Calculated properties

crystal, theory, remark, thermodynamic threshold (T = 0 K) [eV]
W⁺ + Cl⁻ ion-pair channel in gas-phase electron–WCl collisions, B2GP-PLYP-D3(BJ)//ωB97X-D3(BJ), "not checked against measurements; includes a large, rough spin-orbit shift", 8.34